Calculated properties

amorphous In-Zn oxide (In:Zn = 1:1), O atom (bonded to 2 In and 1 Zn; 3.20 Å from the defect) at an O vacancy with one H 2.3 Å away (charge -1; as H on metal; the missing O was bonded to 1 In and 3 Zn; the metals nearest to the vacant site are In at 1.5 Å, Zn at 1.7 Å, Zn at 1.9 Å, Zn at 2.4 Å and Zn at 3.4 Å) | r²SCAN (remark: not checked against measurements; a learned potential made the glass; it may ionize in a larger cell; metals trap two of the electrons, and in HSE06 such forms are almost never as stable as charge +1; without the cell's charged background, about 0.2 eV higher per unit of positive charge; with the core hole its sign may differ) | initial-state O 1s binding-energy shift (relative to its element's mean in the defect-free film): 0.25 eV | initial-state O 1s binding-energy shift (relative to the same atom without the defect): 0.35 eV
the reaction WOF4* + Si(CH3)3* → WOF3* + SiF(CH3)3* on W(110) | optB88-vdW//rev-vdW-DF2 (remark: this method puts whole depositions too far uphill) | reaction energy (each species adsorbed separately): -0.48 eV
ZnO, Li-for-Zn substitution (Li_Zn), trigonal C_3v center, charge q = -1 | HSE06 at r²SCAN's lattice | mean distance from Li to 4 O neighbours (for the defect's Li): 1.970 Å
tetragonal (P42/nmc) ZrO2 with Al on 6.25% of the cation sites and compensating vacancies on 1.56% of the O sites, with the dopants filling adjacent cation planes in turn, normal to the polar phase's c axis, stress-free, Zr30Al2O63 cell | r²SCAN+rVV10 | volume per cation site: 33.26 Å³
Si0.5Ge0.5(100) with Si–Ge dimers carrying OH on Si and H on Ge, on alternate sides of the row, etch step (*Ge)(*GeH)(*Si)Si(OH) + HF(g) + HF(g) → (*Ge)(*GeH)(*Si)SiF + HF(g) + H2O(g) (HF replacing OH, with a second HF as the proton's relay), 1.22 nm² cell, Si site starting with bonds of 1.66 Å to O, 2.37 Å to another Si, and 2.39 and 2.46 Å to Ge | rev-vdW-DF2//r²SCAN+rVV10 (remark: r2SCAN+rVV10 missed its lab check on barriers; one random arrangement of the alloy) | activation barrier (from the adsorbed state): 0.68 eV | transition-state energy (relative to the separated reactants): -0.39 eV | reverse barrier (from the adsorbed products): 0.77 eV | overall barrier (largest rise from any state to a later one, desorption included): 0.77 eV
reaction of 1,3-cyclohexadiene (chd*) to cyclo[CH2CHCHCHCHCH]* + H* on N(CH3)2-covered Mo(110) with 3.6 N(CH3)2 per nm², 1.12 nm² cell, chd: 1,3-cyclohexadiene | RPBE//rev-vdW-DF2 (remark: the layer rearranges into a higher form than its reference, and a lower one may exist; the reactant is unbound in this method, so this means little) | activation barrier from the adsorbed reactant: 0.33 eV
transition state for diffusion of S into the stepped Rh(211) surface, sulfur coverage 1.4 nm⁻², connecting the most favorable sites on the surface and at most 2.15 Å beneath it | rev-vdW-DF2 (remark: the saddle leads to a state with a displaced host atom) | largest displacement of a host atom: 1.47 Å | strain energy of the host lattice: 2.81 eV
bare amorphous HfO2, O atom (in C2H3O2; bonded to C; accepting an H bond from O) of reacted acetic acid (split into C2H3O2 (on Hf) and H (on O)), coverage 0.84 per nm² | r²SCAN ΔSCF on r²SCAN+rVV10 geometries (remark: not checked against measurements; one small patch, and a learned potential made the glass; other products may be lower) | core-level O 1s binding-energy shift (relative to O bonded to C in gaseous AcOH): -1.23 eV | initial-state part of the O 1s shift (relative to O bonded to C in gaseous AcOH): 0.33 eV | final-state (screening) part of the O 1s shift (relative to O bonded to C in gaseous AcOH): -1.56 eV
4H-SiC, defect pair of a Mg-for-Si substitution and a vanadium-for-Si substitution, 4H polytype, charge -2, spin 1/2, on the quasi-cubic site of Si and the quasi-cubic site of Si, about C1 symmetry, nucleus: Si with 4 C at 1.85 to 1.89 Å, 3.1 Å from the atom with the most spin | PBEsol on HSE06 geometries (remark: the isotropic part lacks core polarization) | isotropic ²⁹Si hyperfine coupling a: -38.2 MHz | axial ²⁹Si hyperfine coupling b (A∥ = a + 2b): -1.61 MHz
c-BN, Cr-for-B substitution (Cr_B), net magnetization 3 μB (q = 0), 4 μB (q = -1) | r²SCAN (remark: such values missed their lab check) | relaxation energy (charge 0, from the geometry of charge -1): 0.52 eV | Huang Rhys factor (charge 0, from the geometry of charge -1): 6.9 | effective phonon energy (charge 0, along the 0/-1 configuration coordinate): 61 meV | relaxation energy (charge -1, from the geometry of charge 0): 0.50 eV | Huang Rhys factor (charge -1, from the geometry of charge 0): 6.6 | effective phonon energy (charge -1, along the 0/-1 configuration coordinate): 62 meV
Sn replacing Zn near the interface of an amorphous Al2O3 layer on amorphous InGaZn4O7, distance to interface 2 = 0.3 Å, in a-Al2O3, O coordination number 3 | r²SCAN (remark: one site in one model; shallow levels aren't counted) | stable charge with the Fermi level at the VBM of amorphous InGaZn4O7: 2 e | stable charge with the Fermi level at the CBM of amorphous InGaZn4O7: 0.00 e
Si40O70 model of amorphous SiOₓ with x = 1.75, one HF molecule | PBE0-D3(BJ) on r²SCAN+rVV10 geometries (remark: not checked against measurements; the glass is a bond-switching model) | solution energy at the lowest site (from the free gas, negative if bound, median over 5 cells): -0.42 eV